[optB88-vdW on rev-vdW-DF2 geometries] pristine (111) facet of Al, ordered monolayer of the phosphonic acid C10H6F17O3P (R-PO(OH)2 → RPO3* + H2, R = 1H,1H,2H,2H-perfluorodecyl), packing density 2.42 molecules/nm², 1 per supercell (remark: not checked against measurements; a thicker slab binds a little more weakly): SAM formation energy per molecule vs the unfunctionalized surface and gas-phase precursor (negative if exothermic) = -4.47 eV